First-principles data

The (101) surface of L10 AuAg (space group P4/mmm) (7.2 Å film) was studied in PBE, where its work function equals 4.74 eV. The (100) surface plane of strontium palladium arsenide SrPd₂As₂ (space group #139) (8.7 Å film) was studied in PBEsol, where its work function equals 3.96 eV. Within PBE, the intermetallic IrPd₂(010) surface (space group #65) (17.4 Å film) is found to have a work function of 5.32 eV. the intermetallic Sr₂Pt₂Cd(100) surface (space group #71) (6.8 Å film) was studied in r2SCAN, where its work function equals 3.06 eV.